| compound | space group | system | method | result |
|---|---|---|---|---|
| Pd4Au5 | C2/m, monoclinic | - | PET-MAD-S 1.6 (machine-learned potential) | G_Hill 35.03 GPa; aggregate Young's modulus Y (VRH) 96.70 GPa; Poisson's ratio (Voigt–Reuss–Hill average) 0.380; longitudinal acoustic velocity (polycrystalline average) 3.385 km/s; transverse acoustic velocity vT in polycrystalline form 1.489 km/s; Debye temperature from elastic wave velocities 196.7 K |
| MgCdSc3Ag | I4/mmm, tetragonal | (110)-plane biaxial strain: +1% | TM | density of states within about 0.4 eV of the Fermi energy 0.983 states/eV per atom |